First-principles data

| Compound | Space group | Functional | Result | experiment |
|---|---|---|---|---|
| ilmenite-type MgSnO3 | R-3 | Boltzmann equation in r2SCAN | wave-like tunneling fraction of the lattice thermal conductivity at 300 K from the Boltzmann transport equation with r2SCAN 2.06 %; lattice thermal conductivity anisotropy ratio κ_max/κ_min at 300 K (BTE, r2SCAN) 1.07; lattice thermal conductivity along the least conductive direction at 300 K (BTE, r2SCAN) 13.07 W/m·K; mean relative phonon linewidth at 300 K (BTE, r2SCAN) 1.25 %; r2SCAN direction-averaged lattice thermal conductivity κ_L at 300 K 13.7 W/m·K | MgSnO3 (phase not stated): thermal conductivity = 0.0761 W/(cm K), or 7.61 W/(m K) (317.3 K, bulk density 5.18 g/cm3, water absorption 0.26%) |
| Lu3CuO6 | P-1 | HSE06 | ε_s 15 | - |